Hf2InN in P6_3/mmc, no. 194, (0001) facet, Hf termination above N and, on the other side, In termination above Hf
functional: r2SCAN
averaged surface energy E_surf: 1.86 J m⁻²
isotropic part of the mean tensile surface stress: 1.9 N/m

AgCuGa2O4 in P-6m2, no. 187, (10-10) facet, CuO2 termination above 2 Ga and, on the other side, AgO2 termination above 2 Ga
functional: r2SCAN
averaged surface energy E_surf: 0.88 J m⁻²
filled surface-state position with respect to the VB maximum: 0.21 eV
isotropic part of the mean tensile surface stress: 1.7 N/m

CaCuAuSi2 in I-4m2, no. 119, (001) facet, Ca termination above Si and, on the other side, Si termination above CuAu
functional: r2SCAN
averaged surface energy E_surf: 1.47 J m⁻²
isotropic part of the mean tensile surface stress: -1.0 N/m

Zr4C3O in Cmmm, no. 65, (010) facet, Zr2CO termination above Zr2C2 and, on the other side, Zr2C2 termination above Zr2CO
functional: r2SCAN
averaged surface energy E_surf: 1.65 J m⁻²
isotropic part of the mean tensile surface stress: 2.8 N/m

Pt2PdSn in P4/mmm, no. 123, (001) facet, PdSn termination above 2 Pt and, on the other side, 2 Pt termination above PdSn
functional: r2SCAN
averaged surface energy E_surf: 1.77 J m⁻²
isotropic part of the mean tensile surface stress: 1.8 N/m

C15 YIr2 in Fd-3m, (111) surface, ending in Ir over Y and, on the other side, ending in Y over 3 Ir
functional: r2SCAN
averaged surface energy E_surf: 2.19 J m⁻²
isotropic part of the mean tensile surface stress: 3.4 N/m

MgPt5P in P4/mmm, (101) surface, ending in Pt over Pt and Pt and, on the other side, ending in Pt over Pt and MgP
functional: r2SCAN
averaged surface energy E_surf: 2.00 J m⁻²
isotropic part of the mean tensile surface stress: 1.2 N/m

ordered AgInSe1.5S0.5 in C2, no. 5, (110) facet, S termination above In and, on the other side, Ag termination above Se, Ag and Se
functional: r2SCAN+rVV10
averaged surface energy E_surf: 0.50 J m⁻²
isotropic part of the mean tensile surface stress: 0.0 N/m

lanthanum chromium triantimonide in Pbcm, no. 57, (010) facet, Sb termination above half a layer of La2Sb2 and 2 Cr and, on the other side, Sb termination above half a layer of La2Sb2 and 2 Sb
functional: r2SCAN+rVV10
averaged surface energy E_surf: 1.00 J m⁻²
isotropic part of the mean tensile surface stress: 0.7 N/m

barium monoaluminate in P2_12_12_1, no. 19, (101) facet, Ba4O4 termination above O and, on the other side, O termination above 2 Al
functional: r2SCAN
averaged surface energy E_surf: 1.33 J m⁻²
filled surface-state position with respect to the VB maximum: 0.75 eV
isotropic part of the mean tensile surface stress: 0.2 N/m

TaRu3 in P-6m2, (10-11) surface, ending in Ta over Ru and, on the other side, ending in Ru over Ru and Ru
functional: r2SCAN
averaged surface energy E_surf: 2.70 J m⁻²
isotropic part of the mean tensile surface stress: 4.0 N/m

ScCo6Ge4 in P-6m2, no. 187, (0001) facet, ScCo3Ge termination above Co3Ge3 and, on the other side, Co3Ge3 termination above ScCo3Ge
functional: r2SCAN
averaged surface energy E_surf: 1.94 J m⁻²
isotropic part of the mean tensile surface stress: 1.1 N/m

V3Au2 in I4/mmm, no. 139, (103) facet, V termination above V and Au and, on the other side, V termination above Au
functional: r2SCAN
averaged surface energy E_surf: 1.80 J m⁻²
isotropic part of the mean tensile surface stress: 1.4 N/m

CaCu5-type NdPt5, (10-11) facet, Pt termination above Pt and NdPt2 and, on the other side, Pt termination above NdPt2
functional: r2SCAN
averaged surface energy E_surf: 1.87 J m⁻²
isotropic part of the mean tensile surface stress: 1.8 N/m

MgAuGa in P-62m, no. 189, (11-21) facet, half a layer of Au termination above Ga and, on the other side, half a layer of Au termination above 2 Au
functional: r2SCAN
averaged surface energy E_surf: 0.91 J m⁻²
isotropic part of the mean tensile surface stress: 1.2 N/m

Ba4Bi3 in I-43d, no. 220, (211) facet, Ba termination above Ba and Bi and, on the other side, Ba termination above Bi
functional: r2SCAN+rVV10
averaged surface energy E_surf: 0.60 J m⁻²
isotropic part of the mean tensile surface stress: 0.2 N/m

Mn2Al3 in P4_132, no. 213, (100) facet, Al termination above Mn
functional: r2SCAN
averaged surface energy E_surf: 1.53 J m⁻²
isotropic part of the mean tensile surface stress: 1.0 N/m

C14 Laves phase NbCo2, (0001) facet, 3 Co termination above Nb and, on the other side, Nb termination above Co
functional: r2SCAN
averaged surface energy E_surf: 2.75 J m⁻²
isotropic part of the mean tensile surface stress: 1.2 N/m

Y3Ge7 in Cmmm, no. 65, (110) facet, Ge termination above Y, Ge, Y, Ge and Y and, on the other side, Ge termination above Ge and Ge
functional: r2SCAN
averaged surface energy E_surf: 0.90 J m⁻²
isotropic part of the mean tensile surface stress: 1.7 N/m

anti-K2NiF4-type Sr4P2O, (101) facet, SrO termination above Sr and, on the other side, Sr termination above P
functional: r2SCAN+rVV10
averaged surface energy E_surf: 0.75 J m⁻²
offset of the empty surface band minimum below the bulk CBM: 0.39 eV
isotropic part of the mean tensile surface stress: 0.5 N/m

ZrP2Se6 in R3, no. 146, (0001) facet, 3 Se termination above P
functional: r2SCAN+rVV10
averaged surface energy E_surf: 0.13 J m⁻²
cleavage energy: 16.1 meV/Å²
isotropic part of the mean tensile surface stress: -0.1 N/m

ordered Mg0.4Cd0.2Zn0.4Se in Imm2, no. 44, (010) facet, CdSe termination above ZnSe and, on the other side, ZnSe termination above MgSe
functional: r2SCAN+rVV10
averaged surface energy E_surf: 0.52 J m⁻²
filled surface-state position with respect to the VB maximum: 0.18 eV
isotropic part of the mean tensile surface stress: 0.3 N/m

Sr3CoRuO6 in C2/c, no. 15, (001) facet, Sr termination above O and, on the other side, O termination above SrCo, pattern: 1 of 2 that end so
functional: r2SCAN+U
averaged surface energy E_surf: 1.20 J m⁻²
filled surface-state position with respect to the VB maximum: 0.20 eV
isotropic part of the mean tensile surface stress: -0.3 N/m

gamma-indium(II) selenide in R3m, no. 160, (0001) facet, Se termination above In
functional: r2SCAN+rVV10
averaged surface energy E_surf: 0.13 J m⁻²
cleavage energy: 15.7 meV/Å²
isotropic part of the mean tensile surface stress: 0.1 N/m

YSc4Zn5 in P4/mmm, no. 123, (001) facet, Zn termination above Sc and, on the other side, Y termination above Zn
functional: r2SCAN
averaged surface energy E_surf: 1.52 J m⁻²
isotropic part of the mean tensile surface stress: 1.4 N/m

LaMg2Al9 in R-3m, no. 166, (10-11) facet, Mg termination above Al and, on the other side, Al termination above 2 Al, Al and 2 Al
functional: r2SCAN
averaged surface energy E_surf: 0.93 J m⁻²
isotropic part of the mean tensile surface stress: 1.5 N/m

cubic La2O3 in Ia-3, (110) surface, ending in LaO2 over O and, on the other side, ending in La4O6 over LaO2
functional: r2SCAN
averaged surface energy E_surf: 0.92 J m⁻²
filled surface-state position with respect to the VB maximum: 0.28 eV
offset of the empty surface band minimum below the bulk CBM: 0.40 eV
isotropic part of the mean tensile surface stress: 0.2 N/m

NdScSb in I4/mmm, no. 139, (101) facet, half a layer of Nd termination above Sc and, on the other side, half a layer of Nd termination above Sb
functional: r2SCAN+rVV10
averaged surface energy E_surf: 1.33 J m⁻²
isotropic part of the mean tensile surface stress: 1.2 N/m

ZrTiInN in P-3m1, no. 164, (0001) facet, Ti termination above N and, on the other side, In termination above Zr
functional: r2SCAN
averaged surface energy E_surf: 1.93 J m⁻²
isotropic part of the mean tensile surface stress: 2.4 N/m

Ba5In5O12 in P-1, no. 2, (011) facet, In termination above O and BaO and, on the other side, BaO2 termination above In
functional: r2SCAN
averaged surface energy E_surf: 0.55 J m⁻²
isotropic part of the mean tensile surface stress: -0.1 N/m

BaPdGe3 in I4mm, no. 107, (001) facet, half a layer of Ba termination above Ge and, on the other side, half a layer of Ba termination above Pd
functional: r2SCAN
averaged surface energy E_surf: 0.89 J m⁻²
isotropic part of the mean tensile surface stress: 0.3 N/m

SrPt5 in P6/mmm, (10-11) surface, ending in Pt over Pt and SrPt2 and, on the other side, ending in Pt over SrPt2
functional: r2SCAN
averaged surface energy E_surf: 1.76 J m⁻²
isotropic part of the mean tensile surface stress: 1.5 N/m